Calculated properties

According to HISS, an orthorhombic Zr3CAs(110) slab (Cmcm) (thickness t = 13.3 Å) (remark: doubtful: it includes the strain energy of another functional's geometry) has an E_surf of 2.4 J m-2.

At the r2SCAN+SOC level, the (11-20) surface of Sc2BiS (R-3m) (7.6 Å film) shows a work function φ of 3.8 eV.

According to DFT-PBEsol, a niobium dopant on a ruthenium site in tetragonal BaSrRu2O6 (I-42m) (substituted fraction x = 1/6) has a density of states within about 0.4 eV of the Fermi energy of 0.487 states/eV per atom, an electron spin polarization in an energy window around EF of -13.70 %, a net μ_spin per cell of 7.564 μ_B and a maximum site-projected spin moment of 0.929 μ_B.

At the SCAN+rVV10 level, a slab model of the (110) surface of InSb (thickness ≈ 8 Å, P substituted for the outermost Sb) shows a density of states within about 0.2 eV of the Fermi energy of 1.002 states/eV per atom.

At the SevenNet-l3i5 (machine-learned potential) level, the (100) surface of CeCoGe (P4/nmm) (4.1 Å film) shows an E_surf of 1.0 J m-2.

At the r2SCAN+D3(BJ)-ATM level, neutral aluminum on the rhodium site (site 1 of 2) in orthorhombic Rh3CuAl4 (Pmmm) (simulation box of 32 atoms) shows a density of states within about 0.4 eV of the Fermi energy of 0.335 states/eV per atom.

At the MACE-MPA-0+D3(BJ) (machine-learned potential) level, monoclinic Hf2TeSeH2I2 (Pm) shows a ΔE_mix vs. R3m HfTeHI and R3m HfSeHI of 4.529 meV atom⁻¹.

At the r2SCAN+D3(BJ)-ATM level, the (101) surface of K2RuCl4Br2 (I4/mmm) (11.4 Å film) shows an electron affinity (EA) of 5.6 eV.

At the DFT-HSE06 level, a niobium dopant on a zirconium site in hexagonal Hf2Zr2Al3 (P6/mmm) (substituted fraction x = 1/12) shows a density of states within about 0.4 eV of the Fermi energy of 0.412 states/eV per atom.

According to optB88-vdW, a neutral Sn vacancy (site 1 of 3) in In2Sn3S7 (P21/m) (48-atom cell, from the pure elements) (remark: doubtful: it includes the strain energy of another functional's geometry) has an E_form of 2.3 eV.

According to r2SCAN+D3(BJ), rhombohedral Sr3SeF3 (R-3) has a calculated widest gap in the density of states around EF of 2.201 eV and a calculated energy gap between occupied and unoccupied states of 0.965 eV.

At the DFT-r2SCAN level, a neutral missing silicon atom in tetragonal Tl2MnSiSe4 (I-42m) (relative to the pure elements, supercell of 32 atoms) (remark: not the ground state) shows an E_form of 4.1 eV.

At the HSE12 level, Mg4Y5Zn (P4/mmm) shows a calculated VBM–CBM gap of 0.0 eV.

At the DFT (LDA) level, Si substituting for Ga (site 1 of 2) in Ga2AlAs3 (C2221) (1 in 8) (remark: doubtful: it includes the strain energy of another functional's geometry) shows a substitution energy E_sub of 1.3 eV.

At the DFT-PBEsol level, a (0001) film of Fe2Al (about 10 Å thick ({111} on the underlying cubic axes), with Mn for the outermost Fe) shows a work function φ of 3.6 eV.

At the DFT-HSE06 level, HgZnTe2 (I-42d) shows a calculated VBM–CBM gap of 1.0 eV.

At the DFT-HSE06 level, a lutetium dopant on a silver site in chalcopyrite AgInS2 (12.5% Lu-doped) shows a calculated widest gap in the density of states around EF of 1.218 eV and a calculated energy gap between occupied and unoccupied states of 0.000 eV. In the lab, undoped AgInS2 (chalcopyrite, I-42d) shows a band gap of 1.9 eV (direct, at unspecified low temperature, electroreflectance).

According to r2SCAN+D4, a monoclinic In5N2P3(010) slab (Cm) (thickness t = 3.9 Å) (remark: doubtful: it includes the strain energy of another functional's geometry) has an E_surf of 0.7 J m-2.

At the DFT-r2SCAN level, a cadmium dopant on a bismuth site in anti-ThCr2Si2-type La2BiO2 (substituted fraction x = 1/5) shows a substitution energy E_sub of 1.2 eV.

At the HISS level, Hf substituting for Au in TiAu4 (I4/m) (6.25% Hf) shows a density of states within about 0.4 eV of the Fermi energy of 0.355 states/eV per atom.

According to DFT-PBEsol, a lead dopant on a gallium site in trigonal Sr3Ga3Ge2TaO14 (P321) (substituted fraction x = 1/6) has a net μ_spin per cell of 0.998 μ_B and a maximum site-projected spin moment of 0.164 μ_B.

According to MS1, a slab model of the (100) surface of Ca2Pd2Bi (~8 Å thick, indexed on the ordered crystal's axes, outermost Ca replaced by Ba) (remark: doubtful) has a density of states within about 0.2 eV of the Fermi energy of 0.396 states/eV per atom.

At the DFT-r2SCAN level, a hexagonal La6IrSn2(10-10) slab (P-62m) (thickness t = 7.3 Å) shows a work function φ of 2.6 eV.

According to r2SCAN+rVV10, an antimony dopant on a tellurium site (site 1 of 2) in trigonal NbW3Se6Te2 (P3m1) (substituted fraction x = 1/8) has a cell length a of 3.397 Å, a unit cell dimension c of 26.60 Å, an average nearest-neighbor distance at the 3-coordinate dopant site of 2.760 Å and a change in cell volume per atom of 0.027 %.

According to DFT-PBEsol, the (001) surface of NbNi4 (Imma) (12.2 Å film) has an E_surf of 2.6 J m-2.

At the DFT-HSE06 level, a cobalt dopant on a zinc site in monoclinic Ba2ZnO3 (C2/c) (substituted fraction x = 1/4) shows a substitution energy E_sub of 0.0 eV.

According to DFT-r2SCAN, a sodium dopant on a lead site (site 4 of 4) in triclinic Pb7STe6 (P-1) (substituted fraction x = 1/14) has a cell length a of 4.528 Å, a b-axis lattice constant of 7.918 Å, a unit cell dimension c of 13.65 Å, an average nearest-neighbor distance at the 6-coordinate dopant site of 3.227 Å and a change in cell volume per atom of -0.554 %.

At the GFN1-xTB (tight binding) level, orthorhombic Ti3VN2 (Imma) shows a volume per atom of 11 A^3/atom.

According to DFT-PBEsol, a vanadium dopant on a titanium site (site 6 of 6) in trigonal Ti2CN (P3m1) (substituted fraction x = 1/24) has a substitution energy E_sub of 1.6 eV.

According to SevenNet-0 (machine-learned potential), a strontium dopant on a lanthanum site (13-fold site) in tetragonal Mg3La4Y (P4/mmm) (substituted fraction x = 1/16) has a substitution energy E_sub of 0.4 eV.

According to HSE12s, orthorhombic ZrTl2Ga (Fmmm) has a density of states within about 0.4 eV of the Fermi energy of 0.299 states/eV per atom.

According to PET-OMat-S (machine-learned potential), a trigonal Ga2BP3(11-20) slab (P3m1) (thickness t = 5.4 Å) has an E_surf of 0.6 J m-2.